Computed values

B3PW91 predicts that a neutral lead self-interstitial in monoclinic PbSnSSe (P2$_{1}$/m) (supercell of 32 atoms) (remark: doubtful) has a calculated largest eigenvalue gap in the neighborhood of the Fermi level of 0.855 eV and a calculated highest occupied to lowest unoccupied eigenvalue gap of 0.855 eV.

HSE06 gives orthorhombic Ta$_{2}$NbW$_{6}$Al$_{3}$ (Immm) (remark: doubtful: it relaxed to a cell whose proportions differ from the given one's by over 8%) a mean atomic volume of 16 Å3/atom.

PBEsol gives tetragonal HfFeGa$_{5}$ (P4/mmm) a mean atomic volume of 16 Å3/atom.

r²SCAN gives a neutral Al interstitial in SrMg2Au4Al (R-3m) (32-atom cell) a maximum host-atom displacement Δr$_{max}$ of 0.577 Å.

HSE06 predicts that triclinic Rh$_{2}$Cu$_{5}$ (P$\bar{1}$) has a density of states N(E) averaged over approximately E$_{F}$ ± 0.4 eV of 0.511 states/eV per atom.

PBEsol gives monoclinic CdGeO$_{3}$(001) (C2/c) (t$_{film}$ = 10.5 Å) a surface formation energy of 0.8 J/m².

rVV10 predicts that Cd substituting for Bi (site 1 of 2) in SrBi2O4 (C2/m) (1 in 8) has a net μ$_{spin}$ per cell of 1 μ_B and a maximum local spin moment of 0.435 μ_B.

HSE12s gives tetragonal Sc$_{2}$PdAu (P4/mmm) a density of states N(E) averaged over approximately E$_{F}$ ± 0.4 eV of 0.531 states/eV per atom.

PBEsol gives cubic MnO$_{2}$(001) (Fd$\bar{3}$m) (t$_{film}$ = 8.0 Å) (remark: not the ground state) a total magnetic moment per atom of 1.0 μB per atom.

PBEsol gives a neutral cobalt-on-boron antisite in orthorhombic MnCo$_{3}$B$_{2}$ (Fmm2) (supercell of 36 atoms) a density of states N(E) averaged over approximately E$_{F}$ ± 0.4 eV of 0.962 states/eV per atom, a spin polarization P close to the Fermi level of -13.52 %, a net μ$_{spin}$ per cell of 28.2 μ_B and a maximum local spin moment of 1.965 μ_B.

PBEsol+DMFT gives a neutral O vacancy (4-fold site) in Sr2CrTaO6 (I4/m) (30-atom cell) (remark: not the ground state) a largest long-lived d-shell local moment in the paramagnetic state of 3.367 μ_B and a largest instantaneous d-electron local moment of 3.517 μ_B.

r²SCAN gives a neutral Zn vacancy (site 1 of 2) in Pd12Zn3Bi (P4/mmm) (32-atom cell) a density of states N(E) averaged over approximately E$_{F}$ ± 0.4 eV of 0.740 states/eV per atom.